With DD-RSH-CAM, we obtain for C7H4Br2O (space group P21/m) (-1.5% biaxial strain in the (010) plane) a theoretical lowest direct bandgap of 4.280 eV.